Calculated properties

With LAK on r2SCAN geometries, we obtain for a Zn atom (bonded to 4 O; 3.47 Å from the defect) at an O vacancy holding one H (charge +1; as H on metal; the missing O was bonded to 3 In and 1 Zn; nearest metals In at 2.1 Å, In at 2.3 Å, In at 2.4 Å, Zn at 2.4 Å and Zn at 3.0 Å) in InGaZnO$_4$ (amorphous) (remark: such values missed their lab check; a learned potential made the glass) a nuclear quadrupole coupling constant C_Q of ⁶⁷Zn of 20.2 MHz.